clean Ir(111) single-crystal surface, ordered monolayer of the carboxylic acid C13H26O2 (R-COOH → RCOO* + ½ H2, R = dodecyl), Γ = 3.93 molecules nm⁻², 1/cell by BEEF-vdW on rev-vdW-DF2 geometries (remark: this kind of calculation missed its lab check; such changes were mostly too negative) -> overlayer-induced change in work function ΔW -1.83 eV
bare RuAl(110), ordered monolayer of C6H6O (R-OH → RO* + ½ H2, R = phenyl), 3.99 molecules per nm², 2 per cell by BEEF-vdW on rev-vdW-DF2 geometries (remark: this kind of calculation missed its lab check; r2SCAN+rVV10's magnetism here may be an artefact; such changes were mostly too negative) -> overlayer-induced change in work function ΔW -1.17 eV
bare rutile TiO2(110), ordered monolayer of the thiol C11H24S (R-SH → RS* + H*, R = undecyl, H* on a surface anion), 5.23 molecules per nm², 2 per cell by rev-vdW-DF2 (remark: this kind of calculation missed its lab check; sensitive to the slab's thickness; such changes were mostly too negative; not every molecule is bonded to the surface; protons moved, so the layer isn't quite the equation's product) -> work function change upon coating (vacuum level shift, no band bending) -0.98 eV
bare (10-10)-oriented GaN surface, ordered monolayer of the phosphonic acid C12H27O3P (R-PO(OH)2 → RPO3H* + H*, R = dodecyl, H* on a surface anion), Γ = 3.04 molecules nm⁻², 1/cell by optB88-vdW on rev-vdW-DF2 geometries (remark: this kind of calculation missed its lab check; such changes were mostly too negative; protons moved, so the layer isn't quite the equation's product) -> work function change upon coating (vacuum level shift, no band bending) 0.49 eV
bare (100)-oriented TiN surface, ordered monolayer of the sulfonic acid C10H5F17O3S (R-SO3H → RSO3* + ½ H2, R = 1H,1H,2H,2H-perfluorodecyl), Γ = 2.8 molecules nm⁻², 1/cell by r2SCAN+rVV10 on rev-vdW-DF2 geometries (remark: this kind of calculation missed its lab check; such changes were mostly too negative) -> overlayer-induced change in work function ΔW 1.60 eV
bare Nb(110), ordered monolayer of the amine C12H27N (R-NH2 → RNH2*, R = dodecyl), 5.21 molecules per nm², 2 per cell by r2SCAN+rVV10 on rev-vdW-DF2 geometries (remark: this kind of calculation missed its lab check; such changes were mostly too negative) -> overlayer-induced change in work function ΔW -2.98 eV
clean Ni(111) single-crystal surface, ordered monolayer of the phosphonic acid C18H39O3P (R-PO(OH)2 → RPO3* + H2, R = octadecyl), Γ = 3.85 molecules nm⁻², 1/cell by optB88-vdW on rev-vdW-DF2 geometries (remark: this kind of calculation missed its lab check; such changes were mostly too negative; noisy by about 0.05 eV) -> overlayer-induced change in work function ΔW -0.65 eV
clean Au(111) single-crystal surface, ordered monolayer of the amine C12H27N (R-NH2 → RNH2*, R = dodecyl), Γ = 4.58 molecules nm⁻², 1/cell by rev-vdW-DF2 (remark: this kind of calculation missed its lab check; such changes were mostly too negative; without the herringbone reconstruction) -> overlayer-induced change in work function ΔW -2.79 eV
bare Ta(110), ordered monolayer of the sulfonic acid C4H10O3S (R-SO3H → RSO3* + ½ H2, R = butyl), 3.72 molecules per nm², 2 per cell by BEEF-vdW on rev-vdW-DF2 geometries (remark: this kind of calculation missed its lab check; such changes were mostly too negative) -> overlayer-induced change in work function ΔW -3.03 eV
clean Pt(111) single-crystal surface, ordered monolayer of the alkyne C12H5F17 (R-C≡CH → RCC* + ½ H2, R = 1H,1H,2H,2H-perfluorodecyl), Γ = 3.75 molecules nm⁻², 1/cell by optB88-vdW on rev-vdW-DF2 geometries (remark: this kind of calculation missed its lab check; such changes were mostly too negative; noisy by about 0.05 eV) -> overlayer-induced change in work function ΔW -0.45 eV
rutile SnO<sub>2</sub>, clean (110) surface, ordered monolayer of the phosphonic acid C11H25O3P (R-PO(OH)2 → RPO3H* + H*, R = undecyl, H* on a surface anion), Γ = 3.11 molecules nm⁻², 2/cell by BEEF-vdW on rev-vdW-DF2 geometries (remark: this kind of calculation missed its lab check; sensitive to the slab's thickness; such changes were mostly too negative; a proton has passed between the heads, so the equation gives their average form) -> work function change upon coating (vacuum level shift, no band bending) -1.27 eV
bare (100)-oriented MgO surface, ordered monolayer of the sulfonic acid C12H26O3S (R-SO3H → RSO3* + H*, R = dodecyl, H* on a surface anion), Γ = 4.55 molecules nm⁻², 2/cell by r2SCAN+rVV10 on rev-vdW-DF2 geometries (remark: this kind of calculation missed its lab check; such changes were mostly too negative) -> work function change upon coating (vacuum level shift, no band bending) 1.43 eV
bare (10-10)-oriented AlN surface, ordered monolayer of the carboxylic acid C12H25NO2 (R-COOH → RCOO* + H*, R = 11-aminoundecyl, H* on a surface anion), Γ = 4.32 molecules nm⁻², 2/cell by BEEF-vdW on rev-vdW-DF2 geometries (remark: this kind of calculation missed its lab check; such changes were mostly too negative) -> work function change upon coating (vacuum level shift, no band bending) -0.80 eV
uncovered (10-10) surface of hexagonal wurtzite-type ZnO, ordered monolayer of the phosphonic acid C2H7O3P (R-PO(OH)2 → RPO3H* + H*, R = ethyl, H* on a surface anion), Γ = 3.98 molecules nm⁻², 2/cell by BEEF-vdW on rev-vdW-DF2 geometries (remark: this kind of calculation missed its lab check; such changes were mostly too negative; a proton has passed between the heads, so the equation gives their average form) -> work function change upon coating (vacuum level shift, no band bending) -0.11 eV
bare Al(111), ordered monolayer of the sulfonic acid C4H10O3S (R-SO3H → RSO3* + ½ H2, R = butyl), 3.63 molecules per nm², 1 per cell by BEEF-vdW on rev-vdW-DF2 geometries (remark: this kind of calculation missed its lab check; such changes were mostly too negative; a thicker slab binds a little more weakly) -> overlayer-induced change in work function ΔW -0.49 eV
bare tetragonal SrTiO3(001), TiO2-ended, ordered monolayer of the phosphonic acid C6H7O3P (R-PO(OH)2 → RPO3H* + H*, R = phenyl, H* on a surface anion), Γ = 2.2 molecules nm⁻², 2/cell by r2SCAN+rVV10 on rev-vdW-DF2 geometries (remark: this kind of calculation missed its lab check; such changes were mostly too negative) -> work function change upon coating (vacuum level shift, no band bending) -0.76 eV